Simulation summary

zinc-blende GaP (space group F-43m), Si on Ga's site next to Te on P's site, charge 0 by r²SCAN -> avg. Bader charge (3 P sites, 2.5 Å from defect center) -1.00 e, avg. Bader charge (3 Ga sites, 3.8 Å from defect center) 0.75 e, avg. Bader charge (2 Ga sites, 3.9 Å from defect center) 0.80 e, avg. Bader charge (3 Ga sites, 4.1 Å from defect center) 0.80 e, avg. Bader charge (3 P sites, 4.8 Å from defect center) -0.79 e, avg. Bader charge (2 P sites, 6.2 Å from defect center) -0.80 e
zinc-blende InP (space group F-43m), complex formed by a vacancy on the indium sublattice and selenium on the phosphorus site, defect charge of -2 by r²SCAN -> avg. Bader charge (3 P sites, 2.8 Å from defect center) -0.67 e, avg. Bader charge (3 In sites, 3.3 Å from defect center) 0.85 e, avg. Bader charge (6 In sites, 4.2 Å from defect center) 0.79 e, avg. Bader charge (3 In sites, 5.0 Å from defect center) 0.79 e